First-principles data

SnSi<sub>7</sub> (P-43m, no. 215), P atom occupying a Si lattice site (next to 4 Si), 1 out of 28
functional: WC
remark: doubtful: it includes the strain energy of another functional's geometry
substitutional energy: 0.3 eV